DFT results

LAK run on Ti2SiGeO8 in Imm2 finished: conduction-band effective mass = 1.57 m_0
r²SCAN+D3(BJ) run on ordered WS₁.₅Te₀.₅ in Pmn2₁ (remark: doubtful) finished: conduction-band effective mass = 0.49 m_0